Computed values

Q: What does r²SCAN, from the optical spectrum give for C2 Sc1 W1 in #194?
A: The plasma energy of the free electrons is 4.26 eV.

Task: estimate the r2SCAN result for Gd1 Lu1 O3 in #148.
Answer: density 8.76 g/cm³ and cohesive energy 7.12 eV/atom

Q: What does r2SCAN give for Ca1 Hf2 Lu1 N4 in #166 (wavelength: 1240, thickness: 10)?
A: The least plasma energy over polarisations is 3.65 eV, the ratio of the second-greatest to the greatest of the three principal plasma energies is 1, the width of the clear window above the lowest plasmon is 1.00 eV, the reflectance at 1240 nm is 91 %, the plasmonic quality −ε1/ε2 at 1240 nm is 4.02 and the lightness L* is 34.

Q: What does PBEsol give for N5 O2 Sc7 in #12?
A: The volume is 11.0 Å³ per atom.

Q: What does r²SCAN+U give for Hf1 In1 O12 Rb2 V3 in #198?
A: The volume is 16.3 Å³ per atom.

Task: estimate the r2SCAN result for AlSnPO6 in P312.
Answer: density 5.47 g/cm³, energy above competing phases 194 meV/atom and cohesive energy 5.37 eV/atom

Q: What does r2SCAN give for GeSiS4 in I-4?
A: The formation energy is -0.57 eV per atom.

Task: estimate the r²SCAN+rVV10 result for Cs1 Ge2 I6 In1 in #146.
Answer: magnetic moment 0.00 μB per atom

Q: What does r2SCAN give for the (10-14) Ni1 P1 Sm1 surface in #194 (non-spin-polarized)?
A: The work function is 3.41 eV.

Task: estimate the r²SCAN, from the Fermi surface result for Os7 Pr22 Th1 Tl4 in #186.
Answer: mean plasma frequency 0.85 eV

Task: estimate the r2SCAN result for Ba3Ir2O9 in P63/mmc.
Answer: bulk modulus 82 GPa

Q: What does r2SCAN give for Cu1 O6 Ta2 in #14?
A: The shear modulus is 64 GPa and the Young's modulus is 163 GPa.

Task: estimate the r2SCAN result for MoGeSi in P4/nmm.
Answer: shear modulus 141 GPa and Young's modulus 337 GPa

Task: estimate the r2SCAN result for O1 Sc1 in #59.
Answer: resistivity at 300 K of a square wire 8 nm wide in r2SCAN, with any correction for spin-orbit coupling 48.7 μΩ cm, Drude lifetime of the electrons at 300 K in r2SCAN, with any correction for spin-orbit coupling 22.5 fs, phonon-limited resistivity at 77 K by Ziman's formula 2.90 μΩ cm, plasma energy in r2SCAN, with any correction for spin-orbit coupling 2.30 eV, rise of the phonon-limited resistivity with temperature at 300 K in r2SCAN, with any correction for spin-orbit coupling 0.442 % per K and ratio of the highest to the lowest resistivity by direction in r2SCAN, with any correction for spin-orbit coupling 3.83

Q: What does r2SCAN give for K2AuAl3Te6 in C2/c?
A: The volume is 34.0 Å³ per atom.

Task: estimate the r2SCAN result for Ba9 O25 Pb16 S14 Se2 Ti2 Zr6 in #42.
Answer: calculated least direct gap 0.63 eV

Q: What does r²SCAN's bands fitted to HSE06's (with spin-orbit coupling) give for Bi1 S2 in #12?
A: The band gap of the bands used, in HSE06 with spin-orbit coupling is 1.23 eV.

Q: What does r2SCAN give for Mg3 N2 in #194?
A: The calculated band gap is 1.94 eV.
Experiment gives Mg3 N2 (anti-bixbyite, Ia-3) a band gap of 2.8 eV.

Q: What does r²SCAN+rVV10 give for the (11-20) Ge2 Pt1 S2 surface in #148?
A: The surface energy is 0.94 J/m².

Q: What does r²SCAN+U with independent particles and r²SCAN+U's gap, at long wavelengths give for Be1 Mg1 O8 Ti2 V2 in #4?
A: The long-wave birefringence by independent particles is 0.625 and the long-wave refractive index by independent particles is 2.64.

Task: estimate the r2SCAN result for the (10-11) surface of HfBeSi in P63/mmc.
Answer: work function 3.82 eV

Q: What does r2SCAN give for Al1 Ga2 Pt2 in #156?
A: The volume is 16.2 Å³ per atom.

Q: What does r²SCAN+U give for Cu2 Ge1 O3 in #36?
A: The formation energy is -1.14 eV per atom.

Q: What does HSE06 give for Nd4Ti3O12 in R-3 (temperature: 300)?
A: The lattice thermal conductivity along c at 300 K by the Boltzmann equation in HSE06 is 1.79 W/(m K).